Simulation summary

With DFT (LDA), we obtain for Au12SbSn3 (Pmm2) an electronic DOS in a window of about ±0.4 eV centered on the Fermi energy of 0.286 states/eV per atom.

Calculations on HfNb2O8Ti (Cmm2) (+3% [001] uniaxial strain) with DFT-PBE (remark: doubtful) yield an electronic DOS in a window of about ±0.4 eV centered on the Fermi energy of 0.577 states/eV per atom.

Calculations on MgTi4O8 (R-3m) (+1.5% biaxial strain in the (0001) plane) with DFT-PBE yield an electronic DOS in a window of about ±0.4 eV centered on the Fermi energy of 0.331 states/eV per atom.

Calculations on Cd5Co5Sr2 (P-6m2) with AM05 (remark: doubtful) yield an electronic DOS in a window of about ±0.4 eV centered on the Fermi energy of 1.031 states/eV per atom.

Calculations on Fe3La4MnSi4 (P-4m2) with DFT-PBEsol yield an electronic DOS in a window of about ±0.4 eV centered on the Fermi energy of 0.931 states/eV per atom, a spin polarization near the Fermi level of -18.81 % and a largest atomic spin magnetic moment of 1.300 μ_B.

With AM05, we obtain for Ge3Si7W5 (Fmm2) (+1% [100] uniaxial strain) an electronic DOS in a window of about ±0.4 eV centered on the Fermi energy of 0.173 states/eV per atom.

Calculations on CoGe2 (Cmce) (+1% (001) biaxial strain) with DFT-PBE yield an electronic DOS in a window of about ±0.4 eV centered on the Fermi energy of 0.417 states/eV per atom.

With DFT (LDA), we obtain for CNNbTa (P3m1) an electronic DOS in a window of about ±0.4 eV centered on the Fermi energy of 0.474 states/eV per atom and a ΔE vs. Imm2 order of -0.573 meV per atom.

Calculations on CaO8Ti4 (R-3m) with DFT-PBE (remark: doubtful) yield an electronic DOS in a window of about ±0.4 eV centered on the Fermi energy of 0.468 states/eV per atom and a spin polarization near the Fermi level of 21.88 %.

With DFT (LDA), we obtain for C8NbTa5V2 (P2/m) an electronic DOS in a window of about ±0.4 eV centered on the Fermi energy of 0.390 states/eV per atom.

With DFT-PBE, we obtain for Fe2SSe (C222) an electronic DOS in a window of about ±0.4 eV centered on the Fermi energy of 1.206 states/eV per atom and a largest atomic spin magnetic moment of 2.627 μ_B.

Calculations on HfO8Ti2V (Pmmm) with DFT-PBE (remark: doubtful) yield an electronic DOS in a window of about ±0.4 eV centered on the Fermi energy of 0.246 states/eV per atom and a spin polarization near the Fermi level of 94.53 %.

With DFT-r2SCAN, we obtain for Ga2Mo (P63/mmc) an electronic DOS in a window of about ±0.4 eV centered on the Fermi energy of 0.559 states/eV per atom.

With DFT-PBEsol, we obtain for Ag5NiSn2 (Pmmn) (+0.8% (100) biaxial strain) an electronic DOS in a window of about ±0.4 eV centered on the Fermi energy of 0.390 states/eV per atom, an E(ε) − E(0) of 0.796 meV per atom and an average in-plane stress (σxx + σyy)/2 (tensile > 0) of 1.032 GPa.

With DFT-PBE, we obtain for Ag2Au7Sn3 (P3m1) an electronic DOS in a window of about ±0.4 eV centered on the Fermi energy of 0.245 states/eV per atom.

Calculations on AlB5P6 (Amm2) with PBE+D2 yield an electronic DOS in a window of about ±0.4 eV centered on the Fermi energy of 0.062 states/eV per atom.